First-principles data

GGA-PBEsol run on RuCuAl4 (space group C2/m), ε_[100] = -3%, uniaxial finished: density of states within about 0.2 eV of the Fermi level = 0.215 states/eV per atom, energy relative to the unstrained cell = 9.019 meV/atom, uniaxial stress, positive in tension = -6.851 GPa
HSE run on Fe4CoNi2 (space group Fmm2), (001) biaxial strain, ε = +2% finished: density of states within about 0.2 eV of the Fermi level = 0.348 states/eV per atom, spin polarisation near the Fermi level = -36.74 %, largest spin moment on one atom = 3.073 μB